1. CrMoNi12Pt2 in Cmmm, #65: SevenNet-l3i5 (machine-learned potential) K0 215 GPa
2. ordered In0.2Ga0.8P0.8Sb0.2 in Imm2, #44: DFT (PBEsol) K0 71 GPa
3. Fe4Mn3Ni4Pd3 in P4mm, #99: PET-OMat-S (machine-learned potential) K0 167 GPa
4. Nb2Fe3Al in P63/mmc: DFT (PBEsol) K0 210 GPa
5. CrMoN4Ti2 in P3m1, #156: DFT (PBEsol) K0 326 GPa
6. La3CoGa3Ge2 in P-62m: MACE-MPA-0 (machine-learned potential) K0 63 GPa
7. Mo5TaV4 in P4/mmm, #123: DFT (PBEsol) K0 242 GPa
8. Ni8Te in I4/mmm, #139: SevenNet-0 (machine-learned potential) K0 191 GPa